At the r2SCAN+rVV10 level, the (112̄3) face of rhombohedral Sr₁₂Ca₄BiAs₃Te₁₀ [R3m, no. 160] (remark: may be polar) shows a surface energy of 0.79 J/m².

At the r2SCAN level, the (0001) face of rhombohedral Zr₃C₂O₂ [R3̄m, no. 166] shows a surface energy of 0.42 J/m².

According to r2SCAN, the (001) surface of Ir4SnSb3 [Pmm2] has a surface energy of 1.10 J/m².

According to r2SCAN, the (121) surface of AcGaO3 [Imma] has a surface energy of 1.27 J/m².

According to r2SCAN+U, the (001) surface of Ca4Fe14O25 [C2] (remark: may be polar) has a surface energy of 1.56 J/m².

At the r2SCAN+rVV10 level, the (110) face of orthorhombic ordered InSe₀.₅S₀.₅ [Pmn2₁, no. 31] shows a surface energy of 0.52 J/m².

At the r2SCAN level, the (111) surface of ZrSn [Cmcm] shows a surface energy of 0.88 J/m².

According to r2SCAN, the (001) face of tetragonal Cu₇Sb₂Te₂ [P4mm, no. 99] has a surface energy of 0.24 J/m².

At the r2SCAN level, the (101) face of rutile PbO₂ shows a surface energy of 0.98 J/m².

At the r2SCAN+rVV10 level, the (001) face of tetragonal KCo₄Ga₅ [P4/nmm, no. 129] shows a surface energy of 0.21 J/m².

At the r2SCAN level, the (132) face of orthorhombic Zr₃Pt₂CuInSn₂ [Imm2, no. 44] (remark: may be polar) shows a surface energy of 1.88 J/m².

At the r2SCAN level, the (010) face of triclinic Au₂SiS₃ [P1̄, no. 2] shows a surface energy of 0.31 J/m².

At the r2SCAN level, the (202̄1) face of hexagonal Zr₆CuAu₂ [P6̄2m, no. 189] shows a surface energy of 1.63 J/m².

According to r2SCAN+D4, the (110) face of monoclinic GeSiSe₃ [P2₁/c, no. 14] has a surface energy of 0.19 J/m².

At the r2SCAN level, the (11̄0) face of triclinic Mg₅PtV₁₂O₃₆ [P1̄, no. 2] shows a surface energy of 0.75 J/m².

At the r2SCAN level, the (001) face of orthorhombic Sr₂NiCu [Amm2, no. 38] (spin-paired calculation) shows a surface energy of 0.33 J/m².

According to r2SCAN+rVV10, the (112) face of tetragonal Ag₂CdGeS₄ [I4̄, no. 82] has a surface energy of 0.65 J/m².

At the r2SCAN+rVV10 level, the (10-12) surface of BaAc2GeSe2 [P-3m1] shows a surface energy of 0.61 J/m².

According to PBEsol, the (001) face of tetragonal CsThIr₄Ge₄ [P4/nmm, no. 129] has a surface energy of 0.33 J/m².

At the r2SCAN+rVV10 level, the (110) face of orthorhombic As₄S₃ [Pnma, no. 62] shows a surface energy of 0.17 J/m².

At the r2SCAN level, the (10-12) surface of C40 TaSi2 [P6422] shows a surface energy of 2.27 J/m².

At the r2SCAN level, the (0001) face of rhombohedral Nb₁₅VMn₁₅Si [R3m, no. 160] (spin-paired calculation) shows a surface energy of 2.92 J/m².

At the PBEsol level, the (105) surface of Zr2N [I41/amd] shows a surface energy of 2.34 J/m².

According to r2SCAN, the (101̄2) face of trigonal Sc₃C₂ [P3m1, no. 156] has a surface energy of 1.30 J/m².